Simulation summary

(C6H8ON5)(NO3) [P-1, #2] by r²SCAN+rVV10 → bulk modulus B0 23 GPa
CsCuKO4P [P212121, #19] by r2SCAN → bulk modulus B0 18 GPa
Ruddlesden-Popper O4Sr2Zr by r2SCAN → bulk modulus B0 129 GPa
Pd5S2 [C2/c, #15] by r2SCAN → bulk modulus B0 133 GPa
BaPtAl3 [I4mm] by r2SCAN → bulk modulus B0 74 GPa
MnSbS2Br [C2/m] by r²SCAN+U+rVV10 → bulk modulus B0 41 GPa
CaHfN3Sc [P3112, #151] by r2SCAN → bulk modulus B0 184 GPa
Au3GeTe4 [I-42m, #121] by r²SCAN+rVV10 → bulk modulus B0 62 GPa